DFT results

rhombohedral niobium palladium sulfide Nb3PdS6 in R-3, (11-20)-oriented surface, t_film = 11.6 Å | GGA-PBEsol | vacuum work function 5.29 eV
tetragonal intermetallic FeIr2Rh in I4/mmm, (100)-oriented surface, t_film = 5.7 Å | HSE | vacuum work function 4.93 eV
NpNi2Ge2 in I4/mmm, (100) surface, 8.0 Å film | SOGGA (remark: not the ground state) | vacuum work function 4.03 eV
Mg8In3 in C2/m, (100) surface, 9.6 Å film | r²SCAN | vacuum work function 3.72 eV
TlFeS2 in C2/m, (100) surface, 10.1 Å film | r²SCAN (remark: not the ground state; doubtful) | vacuum work function 4.05 eV
intermetallic SrMgPd, (100)-oriented film, approx. thickness 8 Å, Ni instead of the outermost Pd | r²SCAN | vacuum work function 3.48 eV
LaGaAl3 in I4mm, (100) surface, 6.4 Å film | r2SCAN+rVV10+SOC | vacuum work function 4.05 eV
cubic intermetallic CuZnBi in F-43m, (110)-oriented surface, t_film = 10.9 Å | HSE | vacuum work function 4.40 eV